Simulation summary

binary-encounter-Bethe (BEB) theory on G0W0 levels//ωB97X-D3(BJ) gives gaseous W(C6H6) (name: (benzene)tungsten) (remark: not checked against measurements; a ground state's spin is unsure) an electron-impact total ionization cross section (TICS) at 8 eV of 1.13 Å², an electron-impact total ionization cross section (TICS) at 10 eV of 2.98 Å², an electron-impact total ionization cross section (TICS) at 12 eV of 4.73 Å², an electron-impact total ionization cross section (TICS) at 15 eV of 7.50 Å², an electron-impact total ionization cross section (TICS) at 20 eV of 11.9 Å² and an electron-impact total ionization cross section (TICS) at 30 eV of 17.8 Å². hybrid DFT (HSE06) gives complex of one oxygen vacancy and 2 hydrogen atoms near the a-HfO₂/a-SiO₂ interface (z = 5.5 Å into amorphous HfO₂, with z = 0 at interface 1) (remark: one site in one model; a lower structure may be missing; the passivant doesn't stay bonded at the defect; not checked against measurements) a BE (positive if bound) vs. 2 separate interstitial H 3.8 Å into a-HfO₂, E_F set at the a-HfO₂ VBM of -0.16 eV and an E_B (bound if positive) relative to 2 separate interstitial H atoms at 3.8 Å in a-HfO₂, for E_F = E_midgap(a-HfO₂) of -0.16 eV. r²SCAN ΔSCF on r²SCAN+rVV10 geometries predicts that a P atom (bonded to 3 O and C) of intact adsorbed BuPO3H2 on bare Cu(111) surface (surface coverage 0.67 nm⁻²) (remark: its lab check passed, but had no case like this) has a P 2p3/2 BE (vs. E_F, one-point calibration to experiment) of 133.90 eV. DD-PBE0 on HSE06 geometries predicts that Hf on Al's site next to Si on Al's site in wurtzite AlN (space group P63mc) (charge -1, spin 1/2, about Cs symmetry, nucleus: N with 1 Si at 1.87 Å and 3 Al at 1.90 to 1.92 Å, 3.95 Å from the atom with the most spin, mean of 2 alike) has an isotropic part of the nitrogen-14 hyperfine tensor of 12.2 MHz, a dipolar hyperfine coupling T of ¹⁴N (A∥ = A_iso + 2T) of 1.10 MHz, a quadrupolar coupling constant C_Q for nitrogen-14 of 1.02 MHz and a Voronoi spin population of the atom of 0.024 electrons. LAK on r²SCAN geometries predicts that InSb (F-43m) with Si on 1.56% of the In sites (2.3×10²⁰ cm⁻³) (periodic array of neutral dopants, at the undoped r2SCAN+rVV10 lattice, no spin-orbit coupling) (remark: not checked against measurements) has a n/N_D of 1. collision-limit rate theory on PW6B95-D3(BJ)//ωB97X-D3(BJ) predicts that the vapor-phase protolysis CoCl₂ + (CH₃)₂NNH₂ -> Co(CH₃N(CH₃)NH)Cl + HCl (remark: the same calculation in ωB97M-V missed its lab check on rates; no saddle was found, and the real rate may be far lower; the pair may be trapped as a complex) has a base-10 logarithm of an upper limit to the limiting high-pressure rate constant k_∞ in cm³ molecule⁻¹ s⁻¹ at 100 °C of -18.0, a base-10 logarithm of an upper limit to the limiting high-pressure rate constant k_∞ in cm³ molecule⁻¹ s⁻¹ at 200 °C of -16.1, a base-10 logarithm of an upper limit to the limiting high-pressure rate constant k_∞ in cm³ molecule⁻¹ s⁻¹ at 300 °C of -14.9 and a base-10 logarithm of an upper limit to the limiting high-pressure rate constant k_∞ in cm³ molecule⁻¹ s⁻¹ at 400 °C of -14.0. r²SCAN+rVV10 + harmonic transition-state theory on rescaled r²SCAN geometries and vibrations gives interstitial F (Fᵢ) diffusion in HfB₂ (space group P6/mmm) (fast-diffusion direction, which lies in the (001) plane, HF/H₂ atmosphere at 1 bar per gas, dilute-limit model excluding compound formation) (remark: not checked against measurements) a log₁₀ of the permeability Φ (atoms m⁻¹ s⁻¹) at 100 °C of -80.3, a log₁₀ of the permeability Φ (atoms m⁻¹ s⁻¹) at 400 °C of -36.6 and a log₁₀ of the permeability Φ (atoms m⁻¹ s⁻¹) at 800 °C of -16.3. r²SCAN+rVV10 predicts that the band of the O-H stretch of hydrogen-bonded OH bonded to Si (the 3rd highest in wavenumber of 3 such; one mode per cell) at the reacting site after the step O-H* + Si(nPr)(OMe)3 → O-Si(OMe)3* + C3H8 on α-cristobalite SiO₂(101) surface with 4.9 single silanol groups per nm² (1.6 nm² surface cell) (remark: the product may have lower forms) has a ⟨d⟩ of the stretching bonds of 0.984 angstrom, a longitudinal Cartesian force constant between the bonded atoms of 39.0 eV/Å² and a H···O hydrogen-bond length of 1.69 angstrom. PBEsol on r²SCAN geometries predicts that the recoil ejection of O from the surface of aminated monoclinic HfO₂ (001) carrying 3.8 μ-NH₂ per nm² plus 3.8 μ-OH per nm² (O atom 1.25 Å below the topmost atom, with 2 O-Hf bonds to the surface, recoil along the outward surface normal, 1.06 nm² cell, 0 K) (remark: not checked against measurements) has an energy required to fully detach neutral O without re-optimisation of any atomic positions of 9.96 eV. LAK on r²SCAN geometries gives an O atom (bonded to 2 Ga at 1.80 to 1.83 Å) in a-GaZnO (Ga:Zn = 2:1) (non-defective cell, melt-quench realization 6) (remark: such values missed their lab check; a learned potential made the glass) an oxygen-17 quadrupolar coupling C_Q of -4.96 MHz. LAK on r²SCAN geometries predicts that an O atom (bonded to 3 In; 3.09 Å from the defect) at an O vacancy holding one H (charge -1; as H on metal; the missing O was bonded to 3 In and 1 Zn; nearest metals In at 2.1 Å, In at 2.1 Å, Zn at 2.2 Å, In at 2.6 Å and Zn at 3.7 Å) in amorphous In-Ga-Zn oxide (In:Ga:Zn = 10:1:1) (remark: such values missed their lab check; a learned potential made the glass; it may ionize in a larger cell; metals trap two of the electrons, and in HSE06 such forms are almost never as stable as charge +1) has an oxygen-17 quadrupolar coupling C_Q of 2.72 MHz. rev-vdW-DF2 on r²SCAN+rVV10 geometries predicts that one N2 molecule in amorphous-phase WO₃ (closest guest–host pair N···O at 3.00 Å, in one cell's bottleneck centred 2.89 Å from the nearest atom of the glass without the guest) (remark: not checked against measurements; a learned potential made the glass; its cells are open ones, with large voids; what the saddle joins is unconfirmed; a lower path may be missing; the top is approximate, as no saddle converged) has an activation energy for permeation, from the gas phase to the top of the easiest path through the glass of -0.11 eV. r²SCAN with semicore states gives an O atom (bonded to 1 Ga and 3 Zn at 1.91 to 2.06 Å) in amorphous phase of In-Ga-Zn-O with 2:1:2 cation stoichiometry (non-defective cell, melt-quench realization 5) (remark: such values missed their lab check; a learned potential made the glass; the sign means little, as η is near 1) an oxygen-17 quadrupolar coupling C_Q of 3.14 MHz. HSE06-D3(BJ)//r²SCAN+rVV10 gives the reaction Si-H* + PCl3 → Si-PCl2* + HCl (ligand exchange on a hydrogen-ended surface) on hydrogen-passivated Si(100)-2×1 surface with one H bonded to each dimer Si atom (cell area 1.18 nm²) (remark: not checked against measurements; a lower path may exist) an activation energy E_a measured from the adsorbed state of 1.97 eV, a TS energy relative to isolated reactants of 1.53 eV, a reverse activation energy relative to the adsorbed products of 2.06 eV and a largest energy rise from any state to any later state along the reaction coordinate, including product desorption of 1.97 eV. BEEF-vdW on rescaled rev-vdW-DF2 geometries predicts that Ni substituting for one Ti atom 1.0 Å beneath the Si-terminated (021) surface of C49-TiSi₂ (axis setting a < c < b) (remark: the same calculation in rev-vdW-DF2 missed its lab check on pure metals; the real surface would probably be partly covered by its own adatoms) has a substitution energy E_sub (Ni from FM bulk Ni, Ti to bulk Ti) of 1.19 eV and an E_seg (vs. equivalent site 4.5 Å deep, negative when this site is preferred) of -1.31 eV. PBE0-D3(BJ)//ωB97X-D3(BJ) gives the gas-phase dissociation CrO2(OH)(OtBu) → CrO2(OH) + OtBu (remark: not checked against measurements; the double hybrid and the other functionals disagree) a BDE(0 K) of 3.01 eV.